Relaxed structures from a DFT study of these cases:
- HfCl4 adsorbed on a full inhibitor layer of 1,3-diisopropylimidazol-2-ylidene (bound by IiPr → C9H15N2* + ½ H2; 1.9 per nm²) on bare Ru(0001)
- the reaction HfCl4 → HfCl3* + Cl* at a full inhibitor layer of 1,3-diisopropylimidazol-2-ylidene (bound by IiPr → C9H15N2* + ½ H2; 1.9 per nm²) on bare Ru(0001)
- the reaction [C9H15N2]* + HfCl4 → Cl* + [C9H15N2]HfCl3* at a full inhibitor layer of 1,3-diisopropylimidazol-2-ylidene (bound by IiPr → C9H15N2* + ½ H2; 1.9 per nm²) on bare Ru(0001)
- HfCl4 adsorbed on a full inhibitor layer of 1,3-diisopropylimidazol-2-ylidene (bound by IiPr → C9H15N2* + ½ H2; 1.9 per nm²), less one molecule per cell, on bare Ru(0001)
- the reaction HfCl4 → HfCl3* + Cl* at a full inhibitor layer of 1,3-diisopropylimidazol-2-ylidene (bound by IiPr → C9H15N2* + ½ H2; 1.9 per nm²), less one molecule per cell, on bare Ru(0001)

They can include metastable forms and reference structures, such as a clean host or a free molecule. Learned potentials proposed many of the starting structures, and made any amorphous part.

A slab (C27Cl4H45HfN6Ru100), relaxed in r2SCAN+rVV10 with the first 50 atoms held:
183
Lattice="13.485 0 0 -6.7425 11.6784 0 0 0 27.5" pbc="T T F"
Ru 0 1.557 6
Ru 2.697 1.557 6
Ru 5.394 1.557 6
Ru 8.091 1.557 6
Ru 10.788 1.557 6
Ru -1.349 3.893 6
Ru 1.348 3.893 6
Ru 4.045 3.893 6
Ru 6.742 3.893 6
Ru 9.439 3.893 6
Ru -2.697 6.229 6
Ru 0 6.229 6
Ru 2.697 6.229 6
Ru 5.394 6.229 6
Ru 8.091 6.229 6
Ru -4.046 8.564 6
Ru -1.349 8.564 6
Ru 1.348 8.564 6
Ru 4.045 8.564 6
Ru 6.742 8.564 6
Ru -5.394 10.9 6
Ru -2.697 10.9 6
Ru 0 10.9 6
Ru 2.697 10.9 6
Ru 5.394 10.9 6
Ru 1.348 0.779 8.126
Ru 4.045 0.779 8.126
Ru 6.742 0.779 8.126
Ru 9.439 0.779 8.126
Ru 12.136 0.779 8.126
Ru 0 3.114 8.126
Ru 2.697 3.114 8.126
Ru 5.394 3.114 8.126
Ru 8.091 3.114 8.126
Ru 10.788 3.114 8.126
Ru -1.349 5.45 8.126
Ru 1.348 5.45 8.126
Ru 4.045 5.45 8.126
Ru 6.742 5.45 8.126
Ru 9.439 5.45 8.126
Ru -2.697 7.786 8.126
Ru 0 7.786 8.126
Ru 2.697 7.786 8.126
Ru 5.394 7.786 8.126
Ru 8.091 7.786 8.126
Ru -4.046 10.121 8.126
Ru -1.349 10.121 8.126
Ru 1.348 10.121 8.126
Ru 4.045 10.121 8.126
Ru 6.742 10.121 8.126
Ru 8.073 1.563 10.241
Ru 10.791 1.561 10.242
Ru 1.353 3.888 10.245
Ru -2.691 6.222 10.246
Ru 0.005 6.227 10.246
Ru 2.699 6.234 10.25
Ru 8.089 6.229 10.238
Ru -4.062 8.57 10.245
Ru -1.353 8.566 10.244
Ru 1.344 8.554 10.241
Ru 4.048 8.569 10.235
Ru 6.735 8.567 10.235
Ru -5.406 10.896 10.248
Ru 2.714 10.9 10.241
Ru 5.398 10.888 10.231
Ru 0.008 1.56 10.259
Ru 2.7 1.566 10.261
Ru 5.392 1.552 10.255
Ru -1.353 3.888 10.259
Ru 4.04 3.898 10.26
Ru 6.749 3.886 10.254
Ru 9.434 3.883 10.263
Ru 5.393 6.225 10.254
Ru -2.69 10.902 10.253
Ru -0.017 10.901 10.251
Ru 4.088 0.799 12.308
Ru 9.468 0.765 12.292
Ru 12.137 0.796 12.269
Ru -0.021 3.102 12.283
Ru 2.715 3.098 12.303
Ru 5.369 3.129 12.286
Ru 10.833 3.118 12.306
Ru -1.358 5.418 12.287
Ru 9.44 5.413 12.275
Ru 6.745 5.45 12.281
Ru 8.136 7.72 12.335
Ru -2.721 7.785 12.292
Ru -0.026 7.804 12.342
Ru 2.687 7.795 12.333
Ru 5.448 7.807 12.279
Ru -4.001 10.118 12.34
Ru -1.334 10.145 12.292
Ru 1.346 10.095 12.257
Ru 6.708 0.748 12.408
Ru 1.345 0.84 12.355
Ru 8.073 3.153 12.387
Ru 1.317 5.417 12.362
Ru 4.115 5.44 12.374
Ru 4.034 10.113 12.358
Ru 6.725 10.087 12.395
C 7.943 1.329 13.924
C 2.627 6.516 13.908
C -5.521 10.695 13.879
C -4.201 7.544 14.16
H -3.051 7.584 14.187
N 9.128 0.64 14.405
H 1.46 10.492 14.38
N 1.21 0.335 14.51
H -1.225 5.33 14.506
N 1.501 5.828 14.518
N 3.814 5.937 14.531
C 0.075 7.89 14.489
N -4.388 10.007 14.493
C 3.623 10.201 14.468
H 12.649 0.481 14.584
N 7.977 2.618 14.601
H 9.093 6.575 14.648
H 4.835 7.739 14.551
H 0.835 8.634 14.733
H 6.554 5.963 14.824
H 3.538 9.181 14.828
H 5.454 1.389 14.909
H 0.058 2.733 14.937
H 6.227 3.738 14.907
H -0.872 8.266 14.893
C 2.359 10.913 14.882
H 4.479 10.648 14.982
C 9.914 1.57 15.111
C -4.624 8.655 15.11
C 2.439 0.469 15.211
C 9.258 2.73 15.208
C 0.41 6.605 15.214
H 7.776 8.602 15.236
C -3.646 10.982 15.206
C -0.02 0.626 15.313
C 2.044 4.774 15.296
C 3.376 4.834 15.304
C 4.668 6.925 15.275
H 10.904 1.31 15.437
C -0.798 5.722 15.449
C 6.795 3.004 15.488
H 2.759 1.427 15.588
H 9.605 3.661 15.621
H -2.66 10.76 15.581
C 5.988 6.334 15.688
C 5.892 1.823 15.81
C -0.02 2.055 15.795
H 1.399 4.061 15.77
H 4.082 4.168 15.772
H -1.584 6.312 15.928
H -0.582 4.848 16.068
H 6.516 10.286 16.069
H 0.841 6.842 16.201
H 6.585 7.106 16.18
H 2.906 7.77 16.229
H 6.435 1.042 16.346
H -0.948 2.279 16.325
H 5.838 5.534 16.407
H -2.863 8.562 16.38
C 2.083 10.847 16.383
H 0.799 2.232 16.497
H 5.088 2.177 16.463
C 3.916 7.454 16.493
C -3.952 8.54 16.472
C 6.57 11.307 16.453
H 7.87 4.53 16.641
H 1.869 9.814 16.664
H 1.225 11.459 16.667
C 7.297 3.615 16.79
H -4.225 7.577 16.91
H 4.444 8.316 16.905
H 2.955 11.18 16.954
H 5.649 11.512 17.004
H -4.26 9.33 17.16
H -6.079 11.384 17.152
H 7.915 2.901 17.339
H 3.846 6.687 17.269
H 6.439 3.856 17.42
Cl 10.504 4.924 18.276
Cl -0.735 8.064 18.375
Cl 0.812 4.595 18.707
Hf -1.054 5.899 19.122
Cl -1.311 6.007 21.406

A slab (C27H45N6Ru100), relaxed in r2SCAN+rVV10 with the first 50 atoms held:
178
Lattice="13.485 0 0 -6.7425 11.6784 0 0 0 25" pbc="T T F"
Ru 0 1.557 6
Ru 2.697 1.557 6
Ru 5.394 1.557 6
Ru 8.091 1.557 6
Ru 10.788 1.557 6
Ru -1.349 3.893 6
Ru 1.348 3.893 6
Ru 4.045 3.893 6
Ru 6.742 3.893 6
Ru 9.439 3.893 6
Ru -2.697 6.229 6
Ru 0 6.229 6
Ru 2.697 6.229 6
Ru 5.394 6.229 6
Ru 8.091 6.229 6
Ru -4.046 8.564 6
Ru -1.349 8.564 6
Ru 1.348 8.564 6
Ru 4.045 8.564 6
Ru 6.742 8.564 6
Ru -5.394 10.9 6
Ru -2.697 10.9 6
Ru 0 10.9 6
Ru 2.697 10.9 6
Ru 5.394 10.9 6
Ru 1.348 0.779 8.126
Ru 4.045 0.779 8.126
Ru 6.742 0.779 8.126
Ru 9.439 0.779 8.126
Ru 12.136 0.779 8.126
Ru 0 3.114 8.126
Ru 2.697 3.114 8.126
Ru 5.394 3.114 8.126
Ru 8.091 3.114 8.126
Ru 10.788 3.114 8.126
Ru -1.349 5.45 8.126
Ru 1.348 5.45 8.126
Ru 4.045 5.45 8.126
Ru 6.742 5.45 8.126
Ru 9.439 5.45 8.126
Ru -2.697 7.786 8.126
Ru 0 7.786 8.126
Ru 2.697 7.786 8.126
Ru 5.394 7.786 8.126
Ru 8.091 7.786 8.126
Ru -4.046 10.121 8.126
Ru -1.349 10.121 8.126
Ru 1.348 10.121 8.126
Ru 4.045 10.121 8.126
Ru 6.742 10.121 8.126
Ru 8.068 1.567 10.206
Ru 10.817 1.568 10.22
Ru 6.729 3.894 10.236
Ru 9.456 3.892 10.242
Ru -2.684 6.217 10.244
Ru 8.091 6.23 10.243
Ru -4.061 8.573 10.24
Ru -1.348 8.574 10.242
Ru 1.34 8.551 10.243
Ru 4.05 8.565 10.231
Ru 6.738 8.569 10.241
Ru -5.403 10.896 10.246
Ru 2.705 10.874 10.228
Ru 5.401 10.887 10.248
Ru 5.398 1.547 10.272
Ru 0.007 1.567 10.262
Ru 2.708 1.566 10.262
Ru -1.366 3.877 10.266
Ru 1.348 3.889 10.257
Ru 4.036 3.902 10.267
Ru 0.002 6.223 10.255
Ru 2.7 6.237 10.252
Ru 5.392 6.229 10.256
Ru -2.685 10.906 10.259
Ru -0.012 10.909 10.259
Ru 9.464 0.737 12.194
Ru 1.354 0.841 12.346
Ru 4.1 0.802 12.321
Ru 12.153 0.792 12.276
Ru -0.009 3.102 12.295
Ru 2.702 3.105 12.305
Ru 5.365 3.134 12.292
Ru 8.057 3.169 12.285
Ru -1.357 5.415 12.297
Ru 9.445 5.426 12.266
Ru 6.731 5.457 12.276
Ru 8.138 7.715 12.338
Ru -2.712 7.785 12.281
Ru -0.033 7.805 12.34
Ru 2.684 7.812 12.34
Ru 5.451 7.815 12.282
Ru -3.99 10.111 12.34
Ru 1.345 10.091 12.268
Ru -1.311 10.156 12.295
Ru 1.318 5.425 12.374
Ru 4.118 5.449 12.386
Ru 4.046 10.119 12.36
Ru 6.744 10.088 12.403
Ru 6.746 0.77 12.453
Ru 10.771 3.053 12.573
C 8.127 1.496 13.894
C 2.613 6.549 13.918
C -5.461 10.672 13.877
C -4.167 7.511 14.149
N 9.392 0.873 14.241
H -3.017 7.551 14.169
C 10.393 1.906 14.428
N 8.266 2.874 14.36
N 1.309 0.319 14.5
C 9.699 3.164 14.456
H -1.341 5.524 14.501
N 1.486 5.87 14.537
C 0.067 7.938 14.485
N -4.336 9.966 14.487
C 3.786 10.354 14.493
N 3.801 5.984 14.554
H 9.132 6.541 14.638
H 4.794 7.803 14.585
H 12.762 0.429 14.678
H 0.827 8.691 14.72
H 1.705 10.82 14.706
H 5.657 2.079 14.93
H 6.816 4.24 14.943
H 6.579 6.201 14.921
H -0.882 8.321 14.879
H 3.54 9.359 14.858
H 4.74 10.627 14.95
H 0.12 2.699 14.988
C 2.677 11.263 14.975
H 11.21 1.657 15.088
H 9.987 3.977 15.105
C -4.58 8.62 15.106
C 2.566 0.44 15.157
C 0.388 6.655 15.221
H 7.82 8.572 15.236
C -3.552 10.934 15.163
C 2.029 4.83 15.331
C 3.361 4.885 15.333
C 4.616 6.997 15.315
C 0.118 0.589 15.364
C 7.321 3.396 15.414
C -0.83 5.78 15.447
H 2.921 1.396 15.508
H -2.56 10.695 15.512
C 0.118 2.018 15.848
C 6.266 2.368 15.792
H 1.385 4.117 15.808
H 4.069 4.216 15.794
C 5.943 6.449 15.777
H -0.602 4.84 15.951
H -1.548 6.331 16.06
H 6.72 10.248 16.134
H 6.713 1.46 16.203
H 0.807 6.887 16.215
H 2.83 7.886 16.18
H -0.773 2.211 16.449
H 5.817 5.575 16.419
H 6.45 7.216 16.368
H -2.818 8.514 16.378
H 0.985 2.215 16.484
H 8.662 4.77 16.468
C 3.817 7.541 16.494
C -3.907 8.504 16.469
C 6.779 11.271 16.513
C 2.688 11.514 16.482
H 5.622 2.808 16.559
C 8.07 3.872 16.655
H 10.364 0.311 16.795
H 8.597 0.471 16.792
H -4.195 7.549 16.913
H 4.348 8.391 16.928
H 8.731 3.093 17.044
H 2.607 10.56 17.007
H -4.21 9.303 17.149
H 5.883 11.463 17.105
H -5.837 11.36 17.17
H 3.693 6.779 17.268
H 7.345 4.117 17.432

A slab (C27H45N6Ru100), relaxed in r2SCAN+rVV10 with the first 50 atoms held:
178
Lattice="13.485 0 0 -6.7425 11.6784 0 0 0 25" pbc="T T F"
Ru 0 1.557 6
Ru 2.697 1.557 6
Ru 5.394 1.557 6
Ru 8.091 1.557 6
Ru 10.788 1.557 6
Ru -1.349 3.893 6
Ru 1.348 3.893 6
Ru 4.045 3.893 6
Ru 6.742 3.893 6
Ru 9.439 3.893 6
Ru -2.697 6.229 6
Ru 0 6.229 6
Ru 2.697 6.229 6
Ru 5.394 6.229 6
Ru 8.091 6.229 6
Ru -4.046 8.564 6
Ru -1.349 8.564 6
Ru 1.348 8.564 6
Ru 4.045 8.564 6
Ru 6.742 8.564 6
Ru -5.394 10.9 6
Ru -2.697 10.9 6
Ru 0 10.9 6
Ru 2.697 10.9 6
Ru 5.394 10.9 6
Ru 1.348 0.779 8.126
Ru 4.045 0.779 8.126
Ru 6.742 0.779 8.126
Ru 9.439 0.779 8.126
Ru 12.136 0.779 8.126
Ru 0 3.114 8.126
Ru 2.697 3.114 8.126
Ru 5.394 3.114 8.126
Ru 8.091 3.114 8.126
Ru 10.788 3.114 8.126
Ru -1.349 5.45 8.126
Ru 1.348 5.45 8.126
Ru 4.045 5.45 8.126
Ru 6.742 5.45 8.126
Ru 9.439 5.45 8.126
Ru -2.697 7.786 8.126
Ru 0 7.786 8.126
Ru 2.697 7.786 8.126
Ru 5.394 7.786 8.126
Ru 8.091 7.786 8.126
Ru -4.046 10.121 8.126
Ru -1.349 10.121 8.126
Ru 1.348 10.121 8.126
Ru 4.045 10.121 8.126
Ru 6.742 10.121 8.126
Ru 8.073 1.563 10.239
Ru 10.792 1.561 10.241
Ru 1.353 3.89 10.246
Ru -2.691 6.221 10.246
Ru 0.005 6.227 10.248
Ru 8.089 6.229 10.238
Ru -4.063 8.569 10.245
Ru -1.352 8.566 10.244
Ru 1.344 8.553 10.241
Ru 4.046 8.568 10.235
Ru 6.735 8.567 10.236
Ru -5.406 10.896 10.247
Ru 2.714 10.9 10.241
Ru 5.399 10.886 10.232
Ru 0.009 1.56 10.258
Ru 2.7 1.566 10.26
Ru 5.392 1.551 10.255
Ru -1.353 3.888 10.258
Ru 4.04 3.899 10.259
Ru 6.749 3.886 10.254
Ru 9.434 3.884 10.263
Ru 2.698 6.234 10.251
Ru 5.392 6.225 10.254
Ru -2.69 10.902 10.253
Ru -0.017 10.901 10.25
Ru 4.088 0.8 12.308
Ru 9.467 0.765 12.289
Ru 12.139 0.796 12.268
Ru -0.021 3.102 12.284
Ru 2.715 3.099 12.302
Ru 5.368 3.129 12.285
Ru 10.834 3.117 12.306
Ru -1.357 5.416 12.288
Ru 6.743 5.449 12.281
Ru 9.439 5.412 12.274
Ru 8.136 7.719 12.337
Ru -2.721 7.785 12.29
Ru -0.027 7.806 12.344
Ru 2.683 7.794 12.334
Ru 5.448 7.806 12.278
Ru -4 10.117 12.341
Ru -1.333 10.146 12.292
Ru 1.345 10.096 12.255
Ru 6.708 0.749 12.408
Ru 1.345 0.841 12.352
Ru 8.073 3.153 12.384
Ru 1.315 5.418 12.372
Ru 4.114 5.439 12.373
Ru 4.036 10.113 12.358
Ru 6.727 10.085 12.396
C 7.944 1.333 13.923
C 2.604 6.52 13.912
C -5.508 10.687 13.875
C -4.201 7.54 14.162
H -3.051 7.568 14.184
N 9.132 0.646 14.4
H 1.469 10.495 14.383
N 1.221 0.329 14.504
H -1.351 5.496 14.518
N 1.48 5.839 14.537
N 3.795 5.937 14.53
H 4.821 7.737 14.539
C 0.059 7.903 14.493
N -4.374 10.002 14.494
C 3.63 10.208 14.469
H 12.661 0.473 14.586
N 7.981 2.623 14.6
H 9.086 6.572 14.648
H 0.818 8.648 14.741
H 6.538 5.963 14.811
H 3.544 9.189 14.83
H 5.468 1.391 14.917
H 0.074 2.721 14.947
H 6.233 3.744 14.907
H -0.892 8.281 14.885
C 2.367 10.921 14.882
H 4.487 10.656 14.982
C 9.923 1.577 15.099
C -4.607 8.653 15.116
C 2.453 0.468 15.199
C 9.266 2.736 15.199
C 0.385 6.619 15.226
C -3.632 10.982 15.199
C -0.005 0.612 15.313
C 2.025 4.792 15.319
C 3.358 4.841 15.312
C 4.654 6.925 15.267
H 7.794 8.602 15.257
H 10.918 1.319 15.412
C 6.803 3.012 15.489
C -0.832 5.747 15.46
H 2.777 1.43 15.563
H 9.619 3.672 15.595
H -2.641 10.764 15.565
C 5.975 6.335 15.676
C 5.9 1.833 15.817
C -0.003 2.039 15.802
H 1.382 4.08 15.8
H 4.065 4.171 15.773
H -0.602 4.805 15.961
H -1.542 6.299 16.08
H 6.523 10.269 16.053
H 0.811 6.854 16.217
H 6.574 7.107 16.165
H 2.898 7.775 16.226
H -0.931 2.259 16.334
H 6.441 1.058 16.363
H 5.827 5.535 16.397
H -2.832 8.559 16.37
C 2.093 10.864 16.384
C 6.587 11.287 16.446
H 0.819 2.212 16.501
H 5.092 2.192 16.462
C 3.911 7.464 16.486
C -3.921 8.539 16.472
H 7.879 4.544 16.632
H 1.9 9.83 16.674
H 1.224 11.462 16.662
C 7.308 3.628 16.787
H -4.194 7.579 16.914
H 4.441 8.331 16.885
H 2.958 11.218 16.951
H 5.672 11.493 17.007
H -6.054 11.351 17.138
H -4.224 9.332 17.16
H 7.927 2.915 17.335
H 3.849 6.704 17.269
H 6.451 3.871 17.418

A slab (C27Cl4H45HfN6Ru100), relaxed in r2SCAN+rVV10 with the first 50 atoms held:
183
Lattice="13.485 0 0 -6.7425 11.6784 0 0 0 27.5" pbc="T T F"
Ru 0 1.557 6
Ru 2.697 1.557 6
Ru 5.394 1.557 6
Ru 8.091 1.557 6
Ru 10.788 1.557 6
Ru -1.349 3.893 6
Ru 1.348 3.893 6
Ru 4.045 3.893 6
Ru 6.742 3.893 6
Ru 9.439 3.893 6
Ru -2.697 6.229 6
Ru 0 6.229 6
Ru 2.697 6.229 6
Ru 5.394 6.229 6
Ru 8.091 6.229 6
Ru -4.046 8.564 6
Ru -1.349 8.564 6
Ru 1.348 8.564 6
Ru 4.045 8.564 6
Ru 6.742 8.564 6
Ru -5.394 10.9 6
Ru -2.697 10.9 6
Ru 0 10.9 6
Ru 2.697 10.9 6
Ru 5.394 10.9 6
Ru 1.348 0.779 8.126
Ru 4.045 0.779 8.126
Ru 6.742 0.779 8.126
Ru 9.439 0.779 8.126
Ru 12.136 0.779 8.126
Ru 0 3.114 8.126
Ru 2.697 3.114 8.126
Ru 5.394 3.114 8.126
Ru 8.091 3.114 8.126
Ru 10.788 3.114 8.126
Ru -1.349 5.45 8.126
Ru 1.348 5.45 8.126
Ru 4.045 5.45 8.126
Ru 6.742 5.45 8.126
Ru 9.439 5.45 8.126
Ru -2.697 7.786 8.126
Ru 0 7.786 8.126
Ru 2.697 7.786 8.126
Ru 5.394 7.786 8.126
Ru 8.091 7.786 8.126
Ru -4.046 10.121 8.126
Ru -1.349 10.121 8.126
Ru 1.348 10.121 8.126
Ru 4.045 10.121 8.126
Ru 6.742 10.121 8.126
Ru 5.392 1.552 10.25
Ru -1.341 3.898 10.236
Ru 6.74 3.895 10.214
Ru -2.689 6.206 10.218
Ru 0.012 6.228 10.249
Ru 8.089 6.242 10.226
Ru -4.067 8.557 10.232
Ru -1.342 8.561 10.218
Ru 1.357 8.551 10.239
Ru 4.057 8.563 10.223
Ru -2.7 10.918 10.246
Ru 0.001 10.908 10.234
Ru 5.399 10.888 10.247
Ru 0.008 1.556 10.271
Ru 2.693 1.565 10.268
Ru 8.075 1.557 10.256
Ru 10.781 1.557 10.251
Ru 1.36 3.892 10.272
Ru 4.035 3.89 10.263
Ru 9.434 3.879 10.266
Ru 2.695 6.229 10.257
Ru 5.38 6.241 10.258
Ru 6.742 8.567 10.251
Ru -5.404 10.9 10.269
Ru 2.709 10.902 10.254
Ru 4.055 0.809 12.305
Ru 9.418 0.793 12.305
Ru 12.142 0.755 12.272
Ru 0.025 3.132 12.284
Ru 2.71 3.088 12.309
Ru 5.379 3.086 12.285
Ru 10.861 3.083 12.349
Ru -1.36 5.463 12.279
Ru 6.738 5.459 12.271
Ru 9.456 5.483 12.281
Ru -2.684 7.773 12.259
Ru 0.008 7.826 12.309
Ru 2.719 7.801 12.346
Ru 5.418 7.811 12.284
Ru -4.013 10.098 12.29
Ru -1.363 10.127 12.261
Ru 1.37 10.084 12.257
Ru 4.042 10.149 12.34
Ru 1.369 0.802 12.38
Ru 8.048 3.096 12.354
Ru 1.311 5.447 12.4
Ru 4.075 5.425 12.358
Ru 8.081 7.744 12.373
Ru 6.747 10.121 12.436
Ru 6.715 0.718 12.486
C 2.634 6.472 13.886
Cl -2.626 9.253 14.168
C -5.948 10.553 14.218
C 7.441 0.81 14.29
Cl 6.83 4.06 14.342
N 8.902 0.707 14.444
C 0.393 8.232 14.386
C 3.967 10.73 14.396
N 1.196 0.246 14.549
Hf 9.425 4.084 14.458
C 8.167 7.423 14.509
H 1.342 8.76 14.464
H 1.839 10.36 14.483
Cl -1.669 3.474 14.566
N 3.757 5.812 14.566
N 1.441 6.013 14.587
H 4.582 11.615 14.6
H 12.806 1.142 14.706
H -1.432 6.238 14.718
H 7.603 6.519 14.747
H 9.217 7.188 14.711
H 5.272 7.252 14.678
H -0.366 8.877 14.825
H 4.45 9.907 14.924
C 2.589 11.01 14.948
H 5.014 1.416 15.142
H 1.147 2.746 15.122
C 0.516 7.006 15.241
N -5.398 9.817 15.23
C 2.343 0.108 15.408
C 0.121 0.916 15.416
C 9.226 1.736 15.418
C 3.17 4.807 15.386
C 1.852 4.984 15.449
C 4.609 6.757 15.404
H 3.118 8.313 15.379
N 7.026 1.357 15.507
C 7.707 8.447 15.535
H 6.611 8.472 15.544
C -0.825 6.419 15.612
H 2.943 0.958 15.664
H 10.218 1.75 15.846
C 0.695 2.2 15.95
H 3.78 4.067 15.872
C -4.417 10.54 15.89
H -1.186 10.797 15.876
C 5.658 1.282 16.022
H 1.121 4.476 16.044
H 6.173 5.384 16.136
C 3.729 7.776 16.097
C 8.071 1.93 16.151
H -0.765 5.5 16.194
H -1.36 7.156 16.216
H 1.029 7.265 16.182
H 5.88 10.814 16.244
H -0.096 2.8 16.397
C 5.412 6.068 16.493
C 2.45 10.83 16.46
C 13.066 0.075 16.565
H 4.357 8.491 16.632
H -3.781 10.071 16.615
C -1.294 11.578 16.628
H 1.446 2.015 16.72
H 5.651 3.347 16.708
H 2.466 9.767 16.686
Cl 9.513 4.871 16.787
H 3.087 7.283 16.832
H 1.507 11.22 16.837
C 8.212 8.091 16.932
H -4.182 8.06 16.952
H 3.271 11.301 17.004
H 12.285 0.667 17.052
C 5.383 2.354 17.061
H 7.95 2.502 17.056
H 5.911 6.847 17.065
H -2.288 11.515 17.069
H 4.752 5.549 17.19
H 7.89 7.089 17.195
H 4.319 2.343 17.308
H -6.39 11.554 17.31
H -0.571 11.41 17.43
H 7.855 8.797 17.689
H 5.926 2.158 17.99

A slab (C27Cl4H45HfN6Ru100), relaxed in r2SCAN+rVV10 with the first 50 atoms held:
183
Lattice="13.485 0 0 -6.7425 11.6784 0 0 0 27.5" pbc="T T F"
Ru 0 1.557 6
Ru 2.697 1.557 6
Ru 5.394 1.557 6
Ru 8.091 1.557 6
Ru 10.788 1.557 6
Ru -1.349 3.893 6
Ru 1.348 3.893 6
Ru 4.045 3.893 6
Ru 6.742 3.893 6
Ru 9.439 3.893 6
Ru -2.697 6.229 6
Ru 0 6.229 6
Ru 2.697 6.229 6
Ru 5.394 6.229 6
Ru 8.091 6.229 6
Ru -4.046 8.564 6
Ru -1.349 8.564 6
Ru 1.348 8.564 6
Ru 4.045 8.564 6
Ru 6.742 8.564 6
Ru -5.394 10.9 6
Ru -2.697 10.9 6
Ru 0 10.9 6
Ru 2.697 10.9 6
Ru 5.394 10.9 6
Ru 1.348 0.779 8.126
Ru 4.045 0.779 8.126
Ru 6.742 0.779 8.126
Ru 9.439 0.779 8.126
Ru 12.136 0.779 8.126
Ru 0 3.114 8.126
Ru 2.697 3.114 8.126
Ru 5.394 3.114 8.126
Ru 8.091 3.114 8.126
Ru 10.788 3.114 8.126
Ru -1.349 5.45 8.126
Ru 1.348 5.45 8.126
Ru 4.045 5.45 8.126
Ru 6.742 5.45 8.126
Ru 9.439 5.45 8.126
Ru -2.697 7.786 8.126
Ru 0 7.786 8.126
Ru 2.697 7.786 8.126
Ru 5.394 7.786 8.126
Ru 8.091 7.786 8.126
Ru -4.046 10.121 8.126
Ru -1.349 10.121 8.126
Ru 1.348 10.121 8.126
Ru 4.045 10.121 8.126
Ru 6.742 10.121 8.126
Ru 1.347 3.884 10.242
Ru 6.743 3.875 10.241
Ru 9.451 3.873 10.238
Ru -2.682 6.222 10.226
Ru 8.078 6.234 10.181
Ru -4.067 8.563 10.235
Ru -1.351 8.567 10.248
Ru 1.355 8.554 10.244
Ru 4.047 8.564 10.235
Ru 6.733 8.568 10.233
Ru -5.403 10.897 10.246
Ru 2.713 10.912 10.245
Ru 5.405 10.893 10.239
Ru 10.778 1.545 10.259
Ru 0.006 1.56 10.257
Ru 2.702 1.559 10.275
Ru 5.392 1.551 10.259
Ru 8.072 1.55 10.292
Ru -1.343 3.903 10.251
Ru 4.057 3.893 10.264
Ru 0.01 6.224 10.263
Ru 2.714 6.232 10.252
Ru 5.388 6.23 10.259
Ru -2.689 10.919 10.253
Ru -0.009 10.918 10.251
Ru 9.458 5.447 12.205
Ru 1.383 10.107 12.233
Ru 4.076 0.805 12.319
Ru 9.433 0.763 12.344
Ru 12.139 0.766 12.264
Ru 0.03 3.115 12.271
Ru 2.724 3.097 12.3
Ru 5.401 3.097 12.299
Ru 10.844 3.092 12.333
Ru 8.078 3.153 12.338
Ru 1.37 5.405 12.317
Ru 6.754 5.453 12.259
Ru 8.138 7.715 12.341
Ru -2.716 7.793 12.269
Ru -0.032 7.816 12.28
Ru 5.457 7.812 12.277
Ru -4.022 10.104 12.307
Ru -1.342 10.112 12.299
Ru 4.052 10.102 12.334
Ru 1.333 0.843 12.38
Ru 4.132 5.439 12.368
Ru 2.705 7.778 12.358
Ru 6.722 10.096 12.386
Ru 6.73 0.754 12.536
Ru -1.289 5.463 12.459
C 2.719 6.482 13.93
C -5.569 10.77 13.864
H 1.493 10.004 14.099
H -3.26 7.534 14.325
C 9.099 7.593 14.274
C 7.394 0.693 14.442
N -4.43 10.065 14.441
C 3.689 10.185 14.43
N 1.16 0.382 14.546
N 1.624 5.68 14.473
N 3.913 5.913 14.53
Cl -1.043 9.14 14.499
N 8.792 0.316 14.635
Hf 10.353 4.976 14.571
C -0.877 5.738 14.582
H 4.947 7.698 14.579
Cl 11.129 2.702 14.695
Cl 8.094 3.892 14.708
H 6.653 5.959 14.682
H 0.512 7.364 14.702
H 12.611 0.664 14.768
H 8.715 6.699 14.801
C 2.258 10.493 14.764
H 3.968 9.246 14.897
H 4.322 10.959 14.869
C 0.437 6.342 15.074
H -1.587 6.448 15.086
C -3.654 11.035 15.117
C 2.425 0.514 15.181
C 2.201 4.605 15.182
C 3.529 4.744 15.217
H -0.97 4.786 15.158
C -4.733 8.775 15.161
H 5.031 1.379 15.323
C 4.805 6.859 15.28
H 7.666 8.783 15.276
C -0.018 0.605 15.449
H -2.661 10.785 15.43
H 0.208 2.728 15.493
H 2.754 1.469 15.555
H 1.594 3.825 15.596
H 4.271 4.091 15.63
C 6.143 6.263 15.596
N 7.038 1.213 15.654
C 9.212 0.871 15.875
H 6.309 10.198 15.858
H 1.606 8.877 15.99
H 6.758 7.013 16.097
C 1.792 9.943 16.117
H 10.212 0.734 16.239
C 5.692 1.377 16.196
C 0.136 1.905 16.203
H 6.071 5.41 16.269
H 3.136 7.736 16.344
H 5.959 3.51 16.395
H 0.858 10.394 16.442
C 6.526 11.116 16.405
C 8.144 1.366 16.492
C -4.079 8.724 16.534
H -2.992 8.657 16.454
C 0.487 6.366 16.601
C 4.125 7.34 16.55
H -1.201 10.922 16.647
H -0.741 2.082 16.825
H 1.01 1.886 16.857
H 2.554 10.08 16.886
C 5.572 2.677 16.975
Cl 10.137 5.348 17.013
H 0.281 5.38 17.024
H 1.451 6.708 16.975
H -0.289 7.042 16.963
H -4.419 7.824 17.047
H 4.722 8.134 17.003
H -6.076 10.97 17.031
C 5.395 0.206 17.137
H -4.336 9.592 17.143
H 5.681 11.329 17.063
H 4.53 2.855 17.247
H 4.038 6.525 17.273
H 4.369 0.263 17.506
H 8.066 1.844 17.452
H 6.136 2.631 17.909
H 6.066 0.251 17.999
